First-principles data

At the r2SCAN meta-GGA level, P on Si's site with added H near the interface of nitrided SiO2 on the polar faces of 4H-SiC (5.8 Å from interface 1 into the 4H-SiC, Si-face (0001) 4H-SiC in contact with nitrided SiO2) (remark: one site in one model; not checked against measurements) shows a binding energy of H (positive for bound) referenced to the H interstitial 4.9 Å deep in 4H-SiC, EF at midgap of 4H-SiC of 0.29 eV and a H trapping energy relative to the H interstitial 4.9 Å into 4H-SiC (positive = bound), EF = EC of 4H-SiC of 0.46 eV.